Simulation summary

Formula, Space group, Functional, Remark, Result
TiCr2, Fd-3m, r²SCAN, -, density of states within about 0.4 eV of the Fermi energy 0.592 states/eV per atom
Co4Ge2La3ScSi2, "I4mm, tetragonal", MACE-MPA-0 (machine-learned potential), doubtful: it relaxed to a cell whose proportions differ from the given one's by over 8%, atomic volume 19.2 Å3/atom